Calculated properties

Q: What does PBE give for Ho2Mn12GaGe11 (P6mm)?
A: The average volume per atom is 14.5 Å³ per atom.

Q: What does WC give for HfWO5 (Pmma)?
A: The average volume per atom is 12.5 Å³ per atom.

Q: What does rev-vdW-DF2 give for ScGaSe2Te (R3m)?
A: The average volume per atom is 25.2 Å³ per atom.

Q: What does LDA give for WAs (I41md)?
A: The average volume per atom is 15.7 Å³ per atom.

Q: What does PBE give for ZrTiO2S2 (Cmmm)?
A: The average volume per atom is 15.9 Å³ per atom.

Task: estimate the PBEsol result for perovskite rubidium manganese fluoride (Pm-3m) ((001) biaxial strain, ε = +2%).
Answer: average volume per atom 15.2 Å³ per atom

Task: estimate the MACE-MPA-0 (machine-learned potential) result for Ni2AgCuAl2 (Amm2).
Answer: average volume per atom 15.7 Å³ per atom

Q: What does GFN1-xTB (tight binding) give for ordered Si0.5Ge0.5 (Cm) (at 0.5 GPa)?
A: The average volume per atom is 22.9 Å³ per atom.